DFT results

| Compound | Symmetry | System | Functional | Remark | Result |
|---|---|---|---|---|---|
| RuCuAl$_{4}$ | P4/mmm | - | MS2 | - | electronic DOS in a window of about ±0.4 eV centered on the Fermi energy 0.367 states/eV per atom |
| PdPtTe$_{2}$ | R3m | - | DFT (LDA) | doubtful: it includes the strain energy of another functional's geometry | enthalpy of formation -0.20 eV atom⁻¹ |
| NbCu | P63/mmc | (10-10) surface, 3.4 Å film | DFT-PBEsol | - | work function φ 3.12 eV |
| SnSi4C5 | P3m1 | - | PBE0 | - | calculated maximum gap around the Fermi energy 2.514 eV; calculated gap between the highest occupied and lowest unoccupied levels 2.514 eV |